First-principles data

compound, symmetry, system, functional, remark, substitutional energy [eV]
triclinic MgCd2SeTe2, P1, "S dopant on a Se site (SSe) (next to 2 Cd and 2 Mg), 1 out of 6", GGA-PBEsol, -, -0.17
ilmenite-type LiNbO3, -, "Ba dopant on a Nb site (BaNb), 1 out of 8", GGA-PBEsol, -, 7.89
monoclinic Al6AsP5, Cm, "Ge dopant on a P site (GeP) (site 2 of 3), 1 out of 15", GGA-PBEsol, -, 2.37
monoclinic Sn2Ge7Si7, Pm, "As dopant on a Sn site (AsSn) (next to 3 Ge and 1 Si), 1 out of 4", rMS-RPBEl, doubtful: it includes the strain energy of another functional's geometry, 0.09
majindeite (Mg2Mo3O8), -, "Sr dopant on a Mo site (SrMo), 1 out of 6", SCAN, doubtful: it includes the strain energy of another functional's geometry, 1.18
trigonal Ta2MoSe4Te2, P3m1, "Cl dopant on a Te site (ClTe) (site 2 of 2), 1 out of 8", optB88-vdW, doubtful: it includes the strain energy of another functional's geometry, -0.94
ε-FeSi, P213, "Zr substituting for Fe, 1 in 32", SevenNet-l3i5+D3(BJ) (machine-learned potential), -, 1.14
monoclinic Ga3Al2N4P, Cm, "Sn dopant on a Ga site (SnGa) (next to 4 N), 1 out of 9", SOGGA, -, 2.32
triclinic FeCo7Ni2, P-1, "Au dopant on a Co site (AuCo) (next to 9 Co, 1 Fe and 2 Ni), 1 out of 21", r²SCAN, -, 0.84
monoclinic MgZn7S5Se3, Cm, "As dopant on a S site (AsS) (site 3 of 5), 1 out of 10", r²SCAN, -, 2.44
As2S5, C2/c, "I substituting for S (site 2 of 3), 1 in 20", SevenNet-l3i5+D3(BJ) (machine-learned potential), -, 0.03
rhombohedral Ca2Pd3Zn, R-3m, "Sr dopant on a Ca site (SrCa), 1 out of 8", GGA-PBEsol, -, 0.32
trigonal AgAlS2, P3m1, "Hg dopant on an Ag site (HgAg), 1 out of 9", DFT-LDA, doubtful: it includes the strain energy of another functional's geometry, 0.72
trigonal Zr6RuBi2, P31m, "Hf dopant on a Zr site (HfZr) (14-fold site), 1 out of 18", r²SCAN, -, 0.08
tetragonal Mg3Cd2ZnTe6, P-4m2, "Sb dopant on a Te site (SbTe) (site 2 of 3), 1 out of 24", r²SCAN, -, 2.07
Ta2W2S7Te, P1, "Nb substituting for Ta (4-fold site), 1 in 4", r²SCAN+D3(BJ), -, -0.12
HfRhCuZn, F-43m, "Ti substituting for Hf, 1 in 8", r²SCAN+D3(BJ)+SOC, doubtful: it includes the strain energy of another functional's geometry, 0.07
cubic Y4RhAl, F-43m, "Tl dopant on an Al site (TlAl), 1 out of 4", PET-OMAD-S (machine-learned potential), -, 0.01
CoNi3Cu4, P-4m2, "Fe substituting for Co, 1 in 4", r²SCAN, -, -0.30
rhombohedral In4Te2SeS, R3m, "Si dopant on an In site (SiIn) (site 1 of 4), 1 out of 16", r²SCAN+D3(BJ)-ATM+SOC, -, 1.87
monoclinic Ag2Ga2SSe3, C2, "Ge dopant on a Ga site (GeGa), 1 out of 8", r²SCAN, -, 1.97
wurtzite GaP, P63mc, "Nb dopant on a Ga site (NbGa), 1 out of 18", MACE-MPA-0 (machine-learned potential), -, 1.08
trigonal Hf2SnS4Se2, P-3m1, "P dopant on a Se site (PSe), 1 out of 8", DFT-LDA, doubtful: it includes the strain energy of another functional's geometry, 1.48
SC16 GaAs, -, "Ca dopant on a Ga site (CaGa), 1 out of 16", r²SCAN, -, -0.62
hexagonal Hf2S, P63/mmc, "Sb dopant on a Hf site (SbHf), 1 out of 16", AM05, doubtful: it includes the strain energy of another functional's geometry, 1.41
orthorhombic CaZrO3, -, "Ta dopant on a Ca site (TaCa), 1 out of 8", PET-OMat-S (machine-learned potential), -, 5.39
hexagonal Sr3MnN3, P63/m, "B dopant on a N site (BN), 1 out of 12", HSE, doubtful: it includes the strain energy of another functional's geometry, 2.86
TaTi5C4Si2, P-3m1, "W substituting for Ti (site 1 of 3), 1 in 20", r²SCAN+SOC, doubtful: it includes the strain energy of another functional's geometry, 1.44
monoclinic RhSi2, C2/m, "Au dopant on a Rh site (AuRh) (site 2 of 2), 1 out of 12", r²SCAN, -, 2.05
tetragonal CdZn3Te4, P-4m2, "Cl dopant on a Te site (ClTe) (next to 2 Cd and 2 Zn), 1 out of 16", GGA-PBEsol, -, 0.50
monoclinic InGa2Al3Sb6, Pm, "Tl dopant on a Ga site (TlGa) (site 1 of 2), 1 out of 8", r²SCAN, -, 0.75
monoclinic ZrTiSn2S8, P2/m, "Sb dopant on a S site (SbS) (next to 2 Sn and 1 Zr), 1 out of 16", r²SCAN+SOC, doubtful: it includes the strain energy of another functional's geometry, 1.70